crystal & system & functional & remark & result \\
\hline
AlAs (space group F-43m) doped with 3.4×10²⁰ cm⁻³ Se occupying 1.56% of the As sublattice & periodic neutral impurities, r2SCAN lattice of the undoped host, spin-orbit coupling neglected & DFT-r2SCAN & not checked against measurements & Fermi level above the conduction band edge (undoped host with as many electrons in rigid bands) 0.218 eV; density of states at the Fermi level (undoped host with as many electrons in rigid bands) 2.6e+21 per eV per cm³ \\
InGaZnO4 (R3m) containing 1.4×10²¹ cm⁻³ of Te_In defects (11.1% of In sites) & crystalline, Ga and Zn in distinct layers, ordered neutral dopants, lattice constants fixed at pristine r2SCAN values, dopant site symmetry m, SOC neglected & LAK on r²SCAN geometries & not checked against measurements; another form is close in energy, and other methods may prefer it & Fermi level above the conduction band edge 0.999 eV \\
Cl-doped anatase TiO2 (I41/amd) with 3.12% of the O sites substituted (1.8×10²¹ cm⁻³) & periodic charge-neutral dopants, lattice of the undoped crystal from r2SCAN, site point group m, no spin-orbit coupling & HSE06 on r²SCAN geometries & not checked against measurements & Fermi level above the conduction band edge (undoped host with as many electrons in rigid bands) 0.495 eV; density of states at the Fermi level (undoped host with as many electrons in rigid bands) 7.6e+21 per eV per cm³ \\
substitutionally Ga-doped w-CdS (P6_3mc), Ga on 6.25% of the Cd sites, 1.2×10²¹ cm⁻³ & neutral dopants in a periodic supercell, lattice constants fixed at the undoped r2SCAN+rVV10 values, without SOC & TASK on r²SCAN geometries & not checked against measurements; the Fermi level is uncertain & Fermi level above the conduction band edge 1.131 eV \\